Simulation summary

## [VO₂Cl(OH)]− in water, tetrahedral geometry, singlet state
B3LYP-D4/C-PCM with 12 explicit outer waters results
mean V–Cl bond distance: 2.239 angstrom
mean V–oxo bond distance: 1.627 angstrom
V–O(H) bond length (avg.): 1.791 angstrom
number of hydrogen bonds accepted from the solute by outer-shell water molecules: 1
number of hydrogen bonds accepted from outer-sphere water molecules: 6